At the LAK on r2SCAN geometries level, an O atom (bonded to 3 In and 1 Zn at 1.95 to 2.30 Å) in underdense amorphous InGaZnO4 of density 5.53 g/cm³ (defect-free, quenched sample 1) (remark: such values missed their lab check; a learned potential made the glass) shows a ¹⁷O quadrupolar coupling constant C_Q of 2.95 MHz.
According to LAK on r2SCAN geometries, an O atom (bonded to 4 Zn; 3.54 Å from the defect) at an O vacancy (charge 0; the missing O was bonded to 1 In and 3 Zn; nearest metals Zn at 1.8 Å, Zn at 1.8 Å, Zn at 1.8 Å, In at 2.2 Å and Zn at 3.1 Å) in amorphous oxide of In and Zn in the atomic ratio 1:3 (remark: such values missed their lab check; a learned potential made the glass; includes a lasting rearrangement of the glass) has a ¹⁷O quadrupolar coupling constant C_Q of 2.03 MHz.
At the HSE06 on r2SCAN geometries level, an O atom (bonded to 3 In; to 4 In without the defect; 2.85 Å from the defect) at an O vacancy (charge +2; the missing O was bonded to 4 In; nearest metals In at 2.4 Å, In at 2.5 Å, In at 2.6 Å, In at 3.1 Å and In at 3.2 Å) in amorphous oxide of In and Ga in the atomic ratio 3:1 (remark: such values missed their lab check; a learned potential made the glass; includes a lasting rearrangement of the glass) shows a ¹⁷O quadrupolar coupling constant C_Q of 5.83 MHz.
At the DFT (r2SCAN) level, an O atom (bonded to 2 In and 1 Ga; 3.25 Å from the defect) at an O vacancy holding one H (charge +1; as H on metal; the missing O was bonded to 1 In, 1 Ga and 2 Zn; nearest metals In at 2.0 Å, Zn at 2.3 Å, Zn at 2.4 Å, Ga at 2.7 Å and Zn at 3.5 Å) in amorphous In-Ga-Zn-O (In:Ga:Zn = 1:1:2) (remark: such values missed their lab check; a learned potential made the glass; includes a lasting rearrangement of the glass) shows a ¹⁷O quadrupolar coupling constant C_Q of -3.93 MHz and an asymmetry parameter of the nuclear quadrupole interaction of 0.80.
At the LAK on r2SCAN geometries level, an O atom (bonded to 2 In, 1 Ga and 1 Zn; 3.43 Å from the defect) at interstitial H (charge -1; as H on metal; nearest metals Ga at 1.7 Å, Zn at 1.7 Å, In at 3.0 Å, Ga at 3.0 Å and In at 3.2 Å) in amorphous In-Ga-Zn-O (In:Ga:Zn = 2:2:1) (remark: such values missed their lab check; a learned potential made the glass; usually not the lowest form at this charge; includes a lasting rearrangement of the glass) shows a ¹⁷O quadrupolar coupling constant C_Q of 1.65 MHz.
At the HSE06 on r2SCAN geometries level, an O atom (bonded to 2 In, 1 Ga and 1 Zn at 1.93 to 2.28 Å) in amorphous In-Ga-Zn-O (In:Ga:Zn = 2:1:2) (defect-free, quenched sample 2) (remark: such values missed their lab check; a learned potential made the glass; the sign means little, as η is near 1) shows a ¹⁷O quadrupolar coupling constant C_Q of -2.42 MHz.
According to LAK on r2SCAN geometries, an O atom (bonded to 3 In and 1 Ga; 3.70 Å from the defect) at an O vacancy (charge 0; the missing O was bonded to 2 In and 2 Zn; nearest metals In at 2.1 Å, Zn at 2.1 Å, Zn at 2.6 Å, In at 3.2 Å and In at 3.5 Å) in amorphous In-Ga-Zn-O (In:Ga:Zn = 4:2:3) (remark: such values missed their lab check; a learned potential made the glass; it may ionize in a larger cell; includes a lasting rearrangement of the glass; the sign means little, as η is near 1) has a ¹⁷O quadrupolar coupling constant C_Q of -2.09 MHz.
According to r2SCAN with semicore states, an O atom (bonded to 2 In and 1 Zn at 1.91 to 2.09 Å) in amorphous In-Ga-Zn oxide (In:Ga:Zn = 1:2:1) (defect-free, quenched sample 4) (remark: such values missed their lab check; a learned potential made the glass) has a ¹⁷O quadrupolar coupling constant C_Q of 5.80 MHz.
At the LAK on r2SCAN geometries level, an O atom (bonded to 2 Ga and 2 Zn; 3.80 Å from the defect) at an O vacancy holding one H (charge -1; as H on metal; the missing O was bonded to 1 Ga and 2 Zn; nearest metals Zn at 2.0 Å, Zn at 2.0 Å, Ga at 2.1 Å, In at 2.6 Å and Ga at 3.3 Å) in amorphous In-Ga-Zn oxide (In:Ga:Zn = 5:1:3) (remark: such values missed their lab check; a learned potential made the glass; metals trap two of the electrons, and in HSE06 such forms are almost never as stable as charge +1) shows a ¹⁷O quadrupolar coupling constant C_Q of 3.21 MHz.